Ag2WBr6 [R-3] by r²SCAN+rVV10 → a 6.905 Å, c-axis length 17.47 Å, ρ_calc 6.072 g cm⁻³, mean nearest-neighbour distance 2.571 Å, shortest bond length from Br to its first coordination sphere 2.521 Å, distance from Br to its farthest first-shell neighbor 3.035 Å
Fe6PtPdNi2 [P4mm, #99], -3% biaxial strain in the (001) plane by DFT-PBEsol → a 2.570 Å, c-axis length 18.10 Å, ρ_calc 10.47 g cm⁻³, mean nearest-neighbour distance 2.513 Å, shortest bond length from Ni to its first coordination sphere 2.464 Å, distance from Ni to its farthest first-shell neighbor 2.570 Å
Fe8Pt6CoPd [P-1, #2], at 10 GPa by DFT-r2SCAN → a 4.445 Å, unit-cell parameter b 7.017 Å, c-axis length 7.045 Å, ρ_calc 14.17 g cm⁻³, mean nearest-neighbour distance 2.492 Å, shortest bond length from Pt to its first coordination sphere 2.491 Å
Sr2Si3O8 [C2/m, #12] by DFT-HSE06 → a 11.65 Å, unit-cell parameter b 5.669 Å, c-axis length 4.707 Å, ρ_calc 4.387 g cm⁻³, mean nearest-neighbour distance 1.850 Å, β (conventional cell) 109.4 deg
W2Co3PtNi2 [Pmm2], -1.5% uniaxial strain along [001] by DFT-r2SCAN → a 3.529 Å, unit-cell parameter b 5.289 Å, c-axis length 5.173 Å, ρ_calc 14.74 g cm⁻³, mean nearest-neighbour distance 2.494 Å, shortest bond length from Co to its first coordination sphere 2.458 Å
tungsten digermanide [I4/mmm, #139] by DFT-r2SCAN → a 3.323 Å, c-axis length 8.181 Å, ρ_calc 12.10 g cm⁻³, mean nearest-neighbour distance 2.670 Å [experiment: a = 3.337, c = 8.276 Å (MoSi2 type, W-rich limit of homogeneity range, quenched from 77 kbar synthesis, X-ray powder diffraction), density = 12.1 g/cm³ (MoSi2 type, X-ray density, Ge-rich limit of homogeneity range, X-ray powder diffraction)]
Sb4SSe3Te2 [R3m], -2% biaxial strain in the (0001) plane by HSE06+D3 → a 3.985 Å, c-axis length 60.31 Å, ρ_calc 6.072 g cm⁻³, mean nearest-neighbour distance 2.828 Å, shortest bond length from Se to its first coordination sphere 2.766 Å, distance from Se to its farthest first-shell neighbor 2.974 Å
TiPtNi2Si4 [Pm, #6], -2% uniaxial strain along [001] by DFT-r2SCAN → a 5.447 Å, unit-cell parameter b 3.448 Å, c-axis length 5.827 Å, ρ_calc 7.174 g cm⁻³, mean nearest-neighbour distance 2.340 Å, shortest bond length from Si to its first coordination sphere 2.268 Å
NbSeSH [R3m, #160], -4.5% uniaxial strain along [11-20] by HSE06+D3 → a 3.338 Å, c-axis length 19.47 Å, ρ_calc 5.604 g cm⁻³, mean nearest-neighbour distance 2.188 Å, shortest bond length from S to its first coordination sphere 2.466 Å, distance from S to its farthest first-shell neighbor 2.597 Å
RbKSrCr2O8 [R3m], +1.5% biaxial strain in the (0001) plane by DFT-HSE06 → a 5.831 Å, c-axis length 21.41 Å, ρ_calc 3.511 g cm⁻³, mean nearest-neighbour distance 1.861 Å, shortest bond length from Cr to its first coordination sphere 1.600 Å, distance from Cr to its farthest first-shell neighbor 1.637 Å
Fr3KBr4 [Cmmm], +3% uniaxial strain along [010] by DFT-HSE06 → a 10.32 Å, unit-cell parameter b 15.05 Å, c-axis length 5.137 Å, ρ_calc 4.279 g cm⁻³, mean nearest-neighbour distance 3.604 Å, shortest bond length from K to its first coordination sphere 3.507 Å
Pb2Ge3C [Cm, #8] by DFT-r2SCAN → a 13.44 Å, unit-cell parameter b 4.048 Å, c-axis length 5.847 Å, ρ_calc 7.423 g cm⁻³, mean nearest-neighbour distance 2.270 Å, β (conventional cell) 115.0 deg
Sr2HfO4 [I4/mmm], at 15 GPa by DFT-r2SCAN → a 3.960 Å, c-axis length 12.37 Å, ρ_calc 7.153 g cm⁻³, mean nearest-neighbour distance 2.097 Å, mean Hf-site bond distance (CN = 6) 2.005 Å
Y3ScGa2Se6 [Cm], +1.6% biaxial strain in the (100) plane by DFT-r2SCAN → a 6.917 Å, unit-cell parameter b 12.26 Å, c-axis length 7.415 Å, ρ_calc 5.156 g cm⁻³, mean nearest-neighbour distance 2.833 Å, shortest bond length from Ga to its first coordination sphere 2.926 Å
CsS3Cl [R3m, #160] by DFT-PBEsol → a 6.930 Å, ρ_calc 2.238 g cm⁻³, mean nearest-neighbour distance 2.526 Å
Mo2ReS4Se2 [Cm, #8], at 1 GPa by r²SCAN+D3(BJ) → a 12.42 Å, unit-cell parameter b 3.214 Å, c-axis length 9.597 Å, ρ_calc 6.688 g cm⁻³, mean nearest-neighbour distance 2.412 Å, shortest bond length from Mo to its first coordination sphere 2.377 Å
VPdS2 [P-6m2, #187] by DFT-r2SCAN → a 3.131 Å, c-axis length 7.508 Å, ρ_calc 5.772 g cm⁻³, mean nearest-neighbour distance 2.300 Å
Zr2Pt2Se5Te3 [P3m1, #156] by r²SCAN+D3(BJ) → a 3.857 Å, c-axis length 23.25 Å, ρ_calc 7.485 g cm⁻³, mean nearest-neighbour distance 2.660 Å, shortest bond length from Pt to its first coordination sphere 2.564 Å, distance from Pt to its farthest first-shell neighbor 2.642 Å
carbon [C2/m, #12], +1% uniaxial strain along [100] by DFT-r2SCAN → a 7.115 Å, unit-cell parameter b 2.514 Å, c-axis length 4.281 Å, ρ_calc 3.244 g cm⁻³, mean nearest-neighbour distance 1.530 Å, shortest bond length from C to its first coordination sphere 1.519 Å [experiment: unstrained C (phase not stated): density = 3.5 g/cm³ (293 K, higher of two allotrope values)]
CrRh4 [I4/m, #87], -2% biaxial strain in the (001) plane by DFT-r2SCAN → a 5.875 Å, c-axis length 3.883 Å, ρ_calc 11.49 g cm⁻³, mean nearest-neighbour distance 2.609 Å, shortest bond length from Cr to its first coordination sphere 2.609 Å, distance from Cr to its farthest first-shell neighbor 2.694 Å
In5Sn2 [C2/m] by DFT-PBEsol → a 10.79 Å, unit-cell parameter b 4.749 Å, c-axis length 7.119 Å, ρ_calc 7.435 g cm⁻³, mean nearest-neighbour distance 3.254 Å, β (conventional cell) 96.29 deg
Ba2CoB2O6 [R-3m], +1.2% biaxial strain in the (0001) plane by DFT-r2SCAN → a 5.430 Å, c-axis length 16.24 Å, ρ_calc 5.420 g cm⁻³, mean nearest-neighbour distance 1.711 Å, shortest bond length from B to its first coordination sphere 1.392 Å, distance from B to its farthest first-shell neighbor 1.392 Å
HfTi2VO8 [C222, #21], -0.8% biaxial strain in the (100) plane by DFT-r2SCAN → a 5.474 Å, unit-cell parameter b 9.622 Å, c-axis length 5.384 Å, ρ_calc 5.306 g cm⁻³, mean nearest-neighbour distance 1.944 Å, shortest bond length from V to its first coordination sphere 1.914 Å
Ta3Co5 [Cmmm, #65], at 16 GPa by DFT-r2SCAN → a 6.769 Å, unit-cell parameter b 7.631 Å, c-axis length 3.778 Å, ρ_calc 14.25 g cm⁻³, mean nearest-neighbour distance 2.474 Å, shortest bond length from Ta to its first coordination sphere 2.434 Å